Crystal & System & Method & Remark & Initial-state Zn 1s core-level binding energy shift relative to the Zn average in the defect-free film [eV] & Initial-state zinc 1s core-electron binding energy minus that of the same atom without the defect [eV] \\
\hline
non-crystalline Ga-Zn oxide of metal composition Ga:Zn = 1:1 & Zn atom (bonded to 4 O; 1.84 Å from the defect) at an O vacancy (charge +2; the missing O was bonded to 4 Zn; nearest metals Zn at 1.8 Å, Zn at 2.1 Å, Zn at 2.4 Å, Zn at 2.5 Å and Ga at 3.0 Å) & DFT (r2SCAN) & not checked against measurements; a learned potential made the glass; without the cell's charged background, about 0.2 eV higher per unit of positive charge; with the core hole its sign may differ & 0.45 & 0.20 \\
amorphous In-Zn oxide (In:Zn = 1:2) & Zn atom (neighbours O at 1.98, 2.00 and 2.02 Å; H at 1.62 Å; nearest metal Zn at 2.80 Å; 1.62 Å from the defect) at an O vacancy holding two H (charge 0; as two H on metals; the missing O was bonded to 1 In and 3 Zn; nearest metals Zn at 1.8 Å, In at 1.8 Å, Zn at 2.2 Å, Zn at 2.7 Å and In at 3.2 Å) & DFT (r2SCAN) & not checked against measurements; a learned potential made the glass; with the core hole its sign may differ & 0.47 & 0.34 \\
non-crystalline Ga-Zn oxide of metal composition Ga:Zn = 1:5 & Zn atom (bonded to 3 O; to 4 O without the defect; 2.60 Å from the defect) at an O vacancy (charge +2; the missing O was bonded to 2 Ga and 1 Zn; nearest metals Ga at 2.1 Å, Zn at 2.6 Å, Zn at 3.0 Å, Ga at 3.3 Å and Zn at 3.4 Å) & DFT (r2SCAN) & not checked against measurements; a learned potential made the glass; without the cell's charged background, about 0.2 eV higher per unit of positive charge; with the core hole its sign may differ & 0.99 & 1.07 \\
amorphous Ga-Zn oxide (Ga:Zn = 1:2) & Zn atom (bonded to 3 O and 1 H; to 4 O without the defect; 1.70 Å from the defect) at interstitial H (charge -1; as H on metal; nearest metals Zn at 1.7 Å, Zn at 1.7 Å, Zn at 2.6 Å, Ga at 2.7 Å and Zn at 2.7 Å) & DFT (r2SCAN) & not checked against measurements; a learned potential made the glass; usually not the lowest form at this charge; without the cell's charged background, about 0.2 eV higher per unit of positive charge; with the core hole its sign may differ & 0.36 & 0.34 \\